Calculated properties

With r²SCAN+rVV10, we obtain for monoclinic (P21/c) Hf0.5Zr0.5O2 with Be on 3.12% of the cation sites and compensating vacancies on 1.56% of the O sites (clamped to the polar phase's (001) plane at 0% biaxial strain, in its own lowest orientation, one quasi-random Zr16Hf15BeO63 cell) an effective coordination number of Be of 3.0, a mean bond length of Be of 1.569 Å, an effective coordination number of Hf of 6.6, a mean bond length of Hf of 2.123 Å, an effective coordination number of Zr of 6.6 and a mean bond length of Zr of 2.136 Å.

Calculations on polar orthorhombic (Pca21) HfO2 with Be on 3.12% of the cation sites and compensating vacancies on 1.56% of the O sites ((001) film at 0% biaxial strain, one quasi-random Hf31BeO63 cell) with r²SCAN+rVV10 yield an effective coordination number of Be of 3.0, a mean bond length of Be of 1.565 Å, an effective coordination number of Hf of 6.7, a mean bond length of Hf of 2.126 Å, an effective coordination number of O of 3.3 and a mean bond length of O of 2.100 Å.

Calculations on a cell of 16 MgO formula units in the NaCl structure with 1 Be substituting for Mg (relaxed to zero stress, R3m symmetry) with r²SCAN+rVV10 (remark: not checked against measurements) yield an effective coordination number of Be of 3, a largest displacement of Be from its ideal site of 0.58 Å and a largest displacement of O from its ideal site of 0.15 Å.

Calculations on Be:HfO2 in the non-polar Pbcn phase, with Be on 6.25% of cation sites and compensating V_O on 3.12% of O sites (zero stress, one Hf30Be2O62 special quasirandom structure (SQS)) with r²SCAN+rVV10 yield an effective coordination number of Be of 3.0, a mean bond length of Be of 1.564 Å, an effective coordination number of Hf of 5.7, a mean bond length of Hf of 2.076 Å, an effective coordination number of O of 2.7 and a mean bond length of O of 2.028 Å.

With r²SCAN+rVV10, we obtain for ZrO2 in the tetragonal P42/nmc structure with Be replacing 6.25% of the cations, charge-balanced by vacancies on 3.12% of the O sites (zero stress, one Zr30Be2O62 special quasirandom structure (SQS)) an effective coordination number of Be of 3.9, a mean bond length of Be of 1.680 Å, an effective coordination number of Zr of 6.6, a mean bond length of Zr of 2.144 Å, an effective coordination number of O of 3.1 and a mean bond length of O of 2.093 Å.